{"formula": "low-density a-InGaZnO4 model with ρ = 5.53 g·cm⁻³", "case": "metal atom (of those within 4 Å) whose 1s level changes most at interstitial H (charge +1)", "xc": "HSE06 ΔSCF on r2SCAN geometries", "remark": "not checked against measurements; a learned potential made the glass; some sites aren't minima in HSE06; some sites include a lasting rearrangement of the glass", "1σ spread of the Zn 2p core-level binding-energy shift over 13 sites where that atom is Zn [eV]": 0.25}